Calculated properties

ZnRu6Ti5 in Immm | r2SCAN | mean Bader atomic volume of titanium 9.0 Å³ | mean Bader atomic volume of ruthenium 18.9 Å³ | mean Bader atomic volume of zinc 11.6 Å³